{"compound": "Sr2MoCdO6", "space_group": "Fm-3m", "system": "on the lattice of Sr2UCdO6", "method": "GGA-PBEsol", "calculated Eg^dir [eV]": 2.317}
{"compound": "tetragonal Au2CuIn", "space_group": "No. 119", "method": "PET-OMAD-S (machine-learned potential)", "remark": "without LO-TO splitting", "top zone-centre optical mode [cm-1]": 153}
{"compound": "orthorhombic Ta3Rh5", "space_group": "No. 65", "system": "(010)-plane biaxial strain: -2.4%", "method": "GGA-PBEsol", "atomic volume [Å3/atom]": 14.7}
{"compound": "Y2Pt2Ga3", "space_group": "C2/m", "method": "GAM", "electronic density of states near the Fermi level (within about 0.2 eV) [states/eV per atom]": 0.497}